* bare MgO (100) substrate, surface Mg atom (bonded to 5 O, and to Cl of the adsorbate; level with the adsorbate-free surface's top heavy atom; one of 2 alike) beside intact adsorbed AlCl3, adsorbed at an areal density of 0.71/nm²: r2SCAN ΔSCF on r2SCAN+rVV10 geometries (remark: its lab check passed, but had no case like this) Mg 2p3/2 relative binding energy (substrate line set to zero) 0.78 eV, Mg 2p3/2 core-level shift excluding final-state screening, relative to the same line of the substrate 0.61 eV, final-state contribution to the Mg 2p3/2 core-level shift relative to the substrate peak 0.17 eV